Simulation summary

| Formula | Symmetry | Theory | Remark | Calculated bandgap [eV] |
|---|---|---|---|---|
| Fe2Si (diiron silicide) | P-62m, No. 189 | HSE06 | - | 0.00 |
| Ba5Ni2 | C2/c, No. 15 | r2SCAN | - | 0.00 |
| NaNdS2 | R-3m, No. 166 | HSE06 | 4f levels left out | 3.07 |
| C16H13FO2S | P-1, No. 2 | HSE06 | - | 3.51 |
| LiTlY2Cl8 | P2/m | HSE06 | - | 4.00 |
| Na2UTiSe4 | P2/m, No. 10 | HSE06 | - | 1.12 |
| K2ScPuO6 | Fm-3m, No. 225 | HSE06 | - | 2.90 |
| SrYAgTeSe2 | Cmcm | HSE06 | - | 1.75 |